Calculated properties

When the etch step (*O)(*Si)(*SiCl)SiCl + Cl(g) → (*O)(*SiCl)SiCl2 + *Si• (Cl• breaking the Si-Si back bond; O inserted in one of its back bonds) on Cl-terminated Si(100)-(2×1), one Cl per dimer atom (1.18 nm² cell) is calculated with rev-vdW-DF2//r²SCAN+rVV10 (remark: not checked against measurements; without the halogen atom's spin-orbit coupling), the ΔE_ads before reaction (negative if bound) is -0.39 eV and the ΔE_rxn (separated reactants → product) is -2.02 eV.

We ran r²SCAN+rVV10 on the reaction O-SnMe(NMe2)2* + O3 → O-Sn(NMe2)2(OOOMe)* (oxidant's insertion; following O-H* + SnMe(NMe2)3 → O-SnMe(NMe2)2* + HNMe2; the grafted Sn is bonded to one O of the surface) on α-cristobalite SiO2(101) with 4.9 single silanols per nm² (1.63 nm² cell) (remark: not checked against measurements; the surface has already gained unpaired spins) and found that its adsorption energy of the reactant before it reacts (negative values mean binding) is -1.26 eV.

We ran r²SCAN+rVV10 on the etch step (*Ge)(*GeF)GeF2 + HF(g) → (*Ge)GeF3 + *GeHF (HF breaking the Ge-Ge chain bond; once the site has reacted with 1 F2) on F/Ge(110) at a coverage of one F on every top-layer Ge atom (1.36 nm² cell) (remark: not checked against measurements) and found that its ΔE_ads prior to reaction (< 0 when bound) is -0.47 eV and its ΔE (separated reactants → product) is -0.51 eV.

We ran ωB97M-V//r²SCAN+rVV10 on the etch step (*N)3Si(NH2) + HCl(g) → (*N)2SiCl(NH2) + *NH (HCl breaking the Si-N back bond) on amorphous Si3N4 with 4.3 NH2 and 4.3 NH per nm² (at a site where one Si atom starts bonded to N at 1.73, N at 1.73, N at 1.79, N at 1.79 Å, 1.16 nm² cell) (remark: not checked against measurements; a proton is already shared or passed in the adsorbed state; one patch of a glass that a learned potential made; one site of one small amorphous model; the surface is metastable, as it has a lower form) and found that its ΔE_ads before reaction (negative if bound) is -1.26 eV.

We ran rev-vdW-DF2//r²SCAN+rVV10 on the reaction O-H* + SiH3(NiPr2) → O-SiH3* + HNiPr2 (first ligand exchange) on hydroxylated α-Al2O3(0001), with 5.1 terminal OH and 5.1 bridging OH per nm² (1.37 nm² cell) (remark: not checked against measurements) and found that its adsorption energy of the reactant before it reacts (negative values mean binding) is -0.62 eV, its reaction energy from separated reactants to separated products is -0.81 eV, its energy of the adsorbed products relative to the separated reactants, before desorption is -1.25 eV and its product desorption energy is 0.44 eV.